First-principles data

Formula & System & Functional & Remark & Result \\
\hline
neutral Pd atom interacting with a second neutral Pd atom in vacuum & lowest electronic state found, head-on collision, by centre-of-mass energy & scalar-relativistic r2SCAN & not checked against measurements & distance of closest approach at 1 eV 1.932 angstrom; distance of closest approach at 3 eV 1.827 angstrom; distance of closest approach at 10 eV 1.642 angstrom; distance of closest approach at 30 eV 1.430 angstrom; distance of closest approach at 100 eV 1.168 angstrom; distance of closest approach at 300 eV 0.926 angstrom \\
neutral Se atom interacting with a neutral Zr atom in vacuum & lowest electronic state found, head-on collision, by centre-of-mass energy & scalar-relativistic MP2 & not checked against measurements; less sure, as one determinant describes the pair poorly & distance of closest approach at 100 eV 1.125 angstrom \\
neutral Kr atom interacting with a neutral Ba atom in vacuum & lowest electronic state found, head-on collision, by centre-of-mass energy & scalar-relativistic CCSD(T) & not checked against measurements & distance of closest approach at 1000 eV 0.699 angstrom; distance of closest approach at 3000 eV 0.4909 angstrom \\
neutral Ar atom interacting with a neutral Zr atom in vacuum & lowest electronic state found, head-on collision, by centre-of-mass energy & scalar-relativistic ωB97M-V & not checked against measurements & distance of closest approach at 1 eV 2.308 angstrom; distance of closest approach at 3 eV 2.013 angstrom; distance of closest approach at 10 eV 1.696 angstrom; distance of closest approach at 30 eV 1.394 angstrom; distance of closest approach at 100 eV 1.073 angstrom; distance of closest approach at 300 eV 0.809 angstrom \\
an isolated pair of neutral Al and Sn atoms & lowest electronic state found, head-on collision, by centre-of-mass energy & scalar-relativistic r2SCAN & not checked against measurements & distance of closest approach at 1 eV 1.945 angstrom; distance of closest approach at 3 eV 1.817 angstrom; distance of closest approach at 10 eV 1.585 angstrom; distance of closest approach at 30 eV 1.310 angstrom; distance of closest approach at 100 eV 1.017 angstrom; distance of closest approach at 300 eV 0.783 angstrom \\
neutral P atom interacting with a neutral Mn atom in vacuum & lowest electronic state found, head-on collision, by centre-of-mass energy & scalar-relativistic LDA & not checked against measurements & distance of closest approach at 1000 eV 0.4558 angstrom; distance of closest approach at 3000 eV 0.301 angstrom \\
neutral I atom interacting with a neutral Hf atom in vacuum & lowest electronic state found, head-on collision, by centre-of-mass energy & scalar-relativistic ωB97M-V & not checked against measurements; lacks spin-orbit coupling, which matters here & distance of closest approach at 1 eV 2.063 angstrom; distance of closest approach at 3 eV 1.984 angstrom; distance of closest approach at 10 eV 1.813 angstrom; distance of closest approach at 30 eV 1.579 angstrom; distance of closest approach at 100 eV 1.271 angstrom \\
neutral Sc atom interacting with a neutral As atom in vacuum & lowest electronic state found, head-on collision, by centre-of-mass energy & scalar-relativistic Hartree-Fock & not checked against measurements & distance of closest approach at 1 eV 2.127 angstrom; distance of closest approach at 3 eV 1.907 angstrom; distance of closest approach at 10 eV 1.617 angstrom; distance of closest approach at 30 eV 1.336 angstrom; distance of closest approach at 100 eV 1.037 angstrom; distance of closest approach at 300 eV 0.773 angstrom \\
neutral H atom interacting with a neutral Lu atom in vacuum & lowest electronic state found, head-on collision, by centre-of-mass energy & scalar-relativistic Hartree-Fock & not checked against measurements & distance of closest approach at 1000 eV 0.2204 angstrom; distance of closest approach at 3000 eV 0.1266 angstrom \\
neutral K atom interacting with a neutral Ge atom in vacuum & lowest electronic state found, head-on collision, by centre-of-mass energy & scalar-relativistic Hartree-Fock & not checked against measurements & distance of closest approach at 1 eV 2.299 angstrom; distance of closest approach at 3 eV 2.084 angstrom; distance of closest approach at 10 eV 1.680 angstrom; distance of closest approach at 30 eV 1.344 angstrom; distance of closest approach at 100 eV 1.024 angstrom; distance of closest approach at 300 eV 0.748 angstrom \\
neutral Mg atom interacting with a neutral Pd atom in vacuum & lowest electronic state found, head-on collision, by centre-of-mass energy & scalar-relativistic r2SCAN & not checked against measurements & distance of closest approach at 1000 eV 0.510 angstrom; distance of closest approach at 3000 eV 0.3405 angstrom \\
an isolated pair of neutral C and Ca atoms & lowest electronic state found, head-on collision, by centre-of-mass energy & scalar-relativistic r2SCAN & not checked against measurements & distance of closest approach at 1000 eV 0.3209 angstrom; distance of closest approach at 3000 eV 0.1922 angstrom \\
neutral Mg atom interacting with a neutral Bi atom in vacuum & lowest electronic state found, head-on collision, by centre-of-mass energy & scalar-relativistic PBE0 & not checked against measurements & distance of closest approach at 300 eV 0.818 angstrom; distance of closest approach at 1000 eV 0.570 angstrom; distance of closest approach at 3000 eV 0.394 angstrom \\
an isolated pair of neutral As and Sn atoms & lowest electronic state found, head-on collision, by centre-of-mass energy & scalar-relativistic ωB97M-V & not checked against measurements & distance of closest approach at 1 eV 1.881 angstrom; distance of closest approach at 3 eV 1.796 angstrom; distance of closest approach at 10 eV 1.625 angstrom; distance of closest approach at 30 eV 1.404 angstrom; distance of closest approach at 100 eV 1.132 angstrom; distance of closest approach at 300 eV 0.900 angstrom \\
neutral K atom interacting with a neutral Pt atom in vacuum & lowest electronic state found, head-on collision, by centre-of-mass energy & scalar-relativistic r2SCAN & not checked against measurements & distance of closest approach at 300 eV 0.850 angstrom; distance of closest approach at 1000 eV 0.621 angstrom; distance of closest approach at 3000 eV 0.4389 angstrom \\
neutral Br atom interacting with a neutral Kr atom in vacuum & lowest electronic state found, head-on collision, by centre-of-mass energy & scalar-relativistic Hartree-Fock & not checked against measurements & distance of closest approach at 1 eV 2.577 angstrom; distance of closest approach at 3 eV 2.218 angstrom; distance of closest approach at 10 eV 1.834 angstrom; distance of closest approach at 30 eV 1.479 angstrom; distance of closest approach at 100 eV 1.145 angstrom; distance of closest approach at 300 eV 0.862 angstrom \\
neutral La atom interacting with a neutral W atom in vacuum & lowest electronic state found, head-on collision, by centre-of-mass energy & scalar-relativistic PBE0 & not checked against measurements; lacks spin-orbit coupling, which matters here & distance of closest approach at 1 eV 1.871 angstrom; distance of closest approach at 3 eV 1.812 angstrom; distance of closest approach at 10 eV 1.674 angstrom; distance of closest approach at 30 eV 1.489 angstrom; distance of closest approach at 100 eV 1.243 angstrom; distance of closest approach at 300 eV 1.005 angstrom \\
neutral He atom interacting with a neutral Se atom in vacuum & lowest electronic state found, head-on collision, by centre-of-mass energy & scalar-relativistic PBE0 & not checked against measurements & distance of closest approach at 1 eV 1.902 angstrom; distance of closest approach at 3 eV 1.333 angstrom; distance of closest approach at 10 eV 1.035 angstrom; distance of closest approach at 30 eV 0.818 angstrom; distance of closest approach at 100 eV 0.592 angstrom; distance of closest approach at 300 eV 0.3943 angstrom \\
neutral Br atom interacting with a neutral Sn atom in vacuum & lowest electronic state found, head-on collision, by centre-of-mass energy & scalar-relativistic LDA & not checked against measurements & distance of closest approach at 1000 eV 0.671 angstrom; distance of closest approach at 3000 eV 0.4734 angstrom \\
neutral Zr atom interacting with a neutral Tl atom in vacuum & lowest electronic state found, head-on collision, by centre-of-mass energy & scalar-relativistic CCSD(T) & not checked against measurements; lacks spin-orbit coupling, which matters here & distance of closest approach at 10 eV 1.846 angstrom; distance of closest approach at 30 eV 1.566 angstrom; distance of closest approach at 100 eV 1.248 angstrom \\
neutral Se atom interacting with a neutral La atom in vacuum & lowest electronic state found, head-on collision, by centre-of-mass energy & scalar-relativistic PBE0 & not checked against measurements & distance of closest approach at 1000 eV 0.682 angstrom; distance of closest approach at 3000 eV 0.4807 angstrom \\
neutral C atom interacting with a neutral Pt atom in vacuum & lowest electronic state found, head-on collision, by centre-of-mass energy & scalar-relativistic ωB97M-V & not checked against measurements; lacks spin-orbit coupling, which matters here & distance of closest approach at 1 eV 1.291 angstrom; distance of closest approach at 3 eV 1.256 angstrom; distance of closest approach at 10 eV 1.169 angstrom; distance of closest approach at 30 eV 1.033 angstrom; distance of closest approach at 100 eV 0.840 angstrom \\
neutral O atom interacting with a neutral Sb atom in vacuum & lowest electronic state found, head-on collision, by centre-of-mass energy & scalar-relativistic MP2 & not checked against measurements & distance of closest approach at 1 eV 1.445 angstrom; distance of closest approach at 3 eV 1.402 angstrom; distance of closest approach at 10 eV 1.299 angstrom; distance of closest approach at 30 eV 1.146 angstrom; distance of closest approach at 100 eV 0.918 angstrom; distance of closest approach at 300 eV 0.685 angstrom \\
an isolated pair of neutral Br and Te atoms & lowest electronic state found, head-on collision, by centre-of-mass energy & scalar-relativistic Hartree-Fock & not checked against measurements & distance of closest approach at 1000 eV 0.683 angstrom; distance of closest approach at 3000 eV 0.4791 angstrom \\
neutral Na atom interacting with a neutral Cr atom in vacuum & lowest electronic state found, head-on collision, by centre-of-mass energy & scalar-relativistic LDA & not checked against measurements & distance of closest approach at 1 eV 1.891 angstrom; distance of closest approach at 3 eV 1.681 angstrom; distance of closest approach at 10 eV 1.393 angstrom; distance of closest approach at 30 eV 1.138 angstrom; distance of closest approach at 100 eV 0.857 angstrom; distance of closest approach at 300 eV 0.606 angstrom \\
neutral F atom interacting with a neutral Bi atom in vacuum & lowest electronic state found, head-on collision, by centre-of-mass energy & scalar-relativistic Hartree-Fock & not checked against measurements; lacks spin-orbit coupling, which matters here & distance of closest approach at 1 eV 1.636 angstrom; distance of closest approach at 3 eV 1.560 angstrom; distance of closest approach at 10 eV 1.415 angstrom; distance of closest approach at 30 eV 1.232 angstrom; distance of closest approach at 100 eV 0.994 angstrom \\
an isolated pair of neutral Ba and Hg atoms & lowest electronic state found, head-on collision, by centre-of-mass energy & scalar-relativistic ωB97M-V & not checked against measurements & distance of closest approach at 1000 eV 0.786 angstrom; distance of closest approach at 3000 eV 0.578 angstrom \\
an isolated pair of neutral P and Ir atoms & lowest electronic state found, head-on collision, by centre-of-mass energy & scalar-relativistic r2SCAN & not checked against measurements & distance of closest approach at 1000 eV 0.580 angstrom; distance of closest approach at 3000 eV 0.4082 angstrom \\
neutral Nb atom interacting with a neutral Ru atom in vacuum & lowest electronic state found, head-on collision, by centre-of-mass energy & scalar-relativistic r2SCAN & not checked against measurements & distance of closest approach at 1 eV 1.604 angstrom; distance of closest approach at 3 eV 1.562 angstrom; distance of closest approach at 10 eV 1.465 angstrom; distance of closest approach at 30 eV 1.317 angstrom; distance of closest approach at 100 eV 1.107 angstrom; distance of closest approach at 300 eV 0.902 angstrom \\
neutral Rh atom interacting with a neutral Re atom in vacuum & lowest electronic state found, head-on collision, by centre-of-mass energy & scalar-relativistic CCSD(T) & not checked against measurements; lacks spin-orbit coupling, which matters here; less sure, as one determinant describes the pair poorly & distance of closest approach at 1 eV 1.801 angstrom \\
an isolated pair of neutral Mn and I atoms & lowest electronic state found, head-on collision, by centre-of-mass energy & scalar-relativistic r2SCAN & not checked against measurements & distance of closest approach at 1000 eV 0.619 angstrom; distance of closest approach at 3000 eV 0.4422 angstrom \\
neutral B atom interacting with a neutral Cu atom in vacuum & lowest electronic state found, head-on collision, by centre-of-mass energy & scalar-relativistic MP2 & not checked against measurements & distance of closest approach at 1 eV 1.347 angstrom; distance of closest approach at 3 eV 1.272 angstrom; distance of closest approach at 10 eV 1.116 angstrom; distance of closest approach at 30 eV 0.910 angstrom; distance of closest approach at 100 eV 0.689 angstrom; distance of closest approach at 300 eV 0.509 angstrom \\